DFT results

baddeleyite (ZrO2), interstitial carbon (C_i), total magnetic moment 1 μB for q = -1 and 0 μB for q = -2, metastable configuration at q = -2; hybrid DFT (HSE06) (remark: one charge is never the lowest (negative U)); configuration-coordinate difference ΔQ between the q = -1 and q = -2 equilibrium geometries: 2.19 amu^½ Å; ΔR_max between charge states -1 and -2: 0.15 Å
interstitial O near the SiO2/GaN interfaces on both polar faces, 0.8 Å into the amorphous SiO2 from interface 1, the Ga face, (0001), of GaN against SiO2, bonded to 2 Ga + 1 Si at charge +1, bonded to 1 Ga + 1 Si at charge -2; hybrid DFT (HSE06) (remark: one site in one model; the defect moves or rebonds away from this site; this method missed its lab check; includes rebonding); configuration-coordinate difference ΔQ between the 0 and -2 charge states: 11.4 amu^½ Å
HfZrO4 in Pc, La on Zr's site next to a vacancy of O, on the O site with 1 Hf + 2 Zr neighbours at a mean 2.11 Å, net spin 0 μB at charge -1 and 1 μB at charge -2; DD-r²SCAN (remark: one charge is never the lowest (negative U)); configuration-coordinate difference ΔQ between the q = -1 and q = -2 equilibrium geometries: 2.31 amu^½ Å; ΔR_max between charge states -1 and -2: 0.13 Å
HfO2 in Pca21, No. 29, tungsten on the hafnium site (WHf), total magnetization (μB): 1 for q = -3, 0 for q = -4; DFT (r2SCAN); configuration-coordinate difference ΔQ between the q = -3 and q = -4 equilibrium geometries: 7.73 amu^½ Å; ΔR_max between charge states -3 and -4: 0.48 Å
anatase (TiO2), nitrogen on the oxygen site (NO), total magnetic moment 1 μB for q = +4 and 2 μB for q = +3, metastable configuration at q = +4; hybrid DFT (HSE06) (remark: it has rearranged away from the named sites; one charge is never the lowest (negative U)); configuration-coordinate difference ΔQ between the q = +4 and q = +3 equilibrium geometries: 5.72 amu^½ Å; ΔR_max between charge states +4 and +3: 0.90 Å
alpha-CaF2, yttrium on the calcium site (YCa), total magnetic moment 1 μB for q = 0 and 0 μB for q = -1, metastable configuration at q = -1; hybrid DFT (HSE06) (remark: one charge is never the lowest (negative U); one charge would lose its carrier to a band); configuration-coordinate difference ΔQ between the q = 0 and q = -1 equilibrium geometries: 2.41 amu^½ Å; ΔR_max between charge states 0 and -1: 0.12 Å
GaN, vacancy–manganese defect pair (VN–MnGa), total magnetic moment 4 μB for q = +1 and 5 μB for q = 0, metastable configuration at q = +1; HISS; configuration-coordinate difference ΔQ between the q = +1 and q = 0 equilibrium geometries: 2.16 amu^½ Å; ΔR_max between charge states +1 and 0: 0.21 Å
N vacancy near the interface of SiO2 on Si3N4 (model 2), layer: amorphous Si3N4, distance from interface 2: 4.9 Å, bonded atoms: 3 Si; hybrid DFT (HSE06) (remark: one site in one model; this method missed its lab check; includes rebonding); configuration-coordinate difference ΔQ between the +1 and -1 charge states: 7.1 amu^½ Å
beta-Si3N4 in P63/m, No. 176, silicon–boron defect pair (SiN–BSi), 3-coordinate N site, mean N–Si bond length 1.73 Å, spin-only moments 0 μB (charge +2) and 1 μB (charge +1); HISS; configuration-coordinate difference ΔQ between the q = +2 and q = +1 equilibrium geometries: 2.86 amu^½ Å; ΔR_max between charge states +2 and +1: 0.33 Å
α-Al2O3 in R-3c, interstitial Mo, net spin 2 μB at charge +2 and 1 μB at charge +1; DFT (r2SCAN); configuration-coordinate difference ΔQ between the q = +2 and q = +1 equilibrium geometries: 0.97 amu^½ Å; ΔR_max between charge states +2 and +1: 0.07 Å
interstitial-type Cl defect near the boundary of non-crystalline HfO2 on non-crystalline In3GaZn2O8, on the amorphous In3GaZn2O8 side of interface 2 at 0.3 Å, 1 O + 1 Zn neighbours in the +1 state and 2 Hf + 1 Zn in the -1 state; hybrid DFT (HSE06) (remark: one site in one model; a metastable level; the glass itself may hold the carrier; includes a wider rearrangement of the stack; not converged with the cell's size; this method missed its lab check; includes rebonding); configuration-coordinate difference ΔQ between the +1 and 0 charge states: 14.3 amu^½ Å
hexagonal BN, carbon on the boron site (CB), total magnetization (μB): 0 for q = +1, 1 for q = 0; DFT (r2SCAN); configuration-coordinate difference ΔQ between the q = +1 and q = 0 equilibrium geometries: 0.63 amu^½ Å; ΔR_max between charge states +1 and 0: 0.13 Å
zinc-blende InP in F-43m, Pd on In's site, net spin 2 μB at charge +1 and 3 μB at charge 0; HISS (remark: the same atoms are lower as another defect; the spin is unsure); configuration-coordinate difference ΔQ between the q = +1 and q = 0 equilibrium geometries: 2.02 amu^½ Å; ΔR_max between charge states +1 and 0: 0.11 Å
zinc-blende CdTe in F-43m, Ru on Cd's site, net spin 3 μB at charge +1 and 4 μB at charge 0, in a metastable form at charge +1; HISS (remark: a lower electronic state was found; one charge would lose its carrier to a band); configuration-coordinate difference ΔQ between the q = +1 and q = 0 equilibrium geometries: 4.57 amu^½ Å; ΔR_max between charge states +1 and 0: 0.15 Å
rutile SnO2, manganese on the tin site (MnSn), total magnetization (μB): 3 for q = 0, 4 for q = -1; HISS; configuration-coordinate difference ΔQ between the q = 0 and q = -1 equilibrium geometries: 1.83 amu^½ Å; ΔR_max between charge states 0 and -1: 0.21 Å
O vacancy near the interface of HfO2/SiO2 on Si(001) (model 2), amorphous SiO2 at its second interface with HfO2 (interface 3), 1.0 Å into the SiO2, Si coordination 2; hybrid DFT (HSE06) (remark: one site in one model; a metastable level; not converged with the cell's size; this method missed its lab check; includes rebonding); configuration-coordinate difference ΔQ between the +2 and +1 charge states: 26.2 amu^½ Å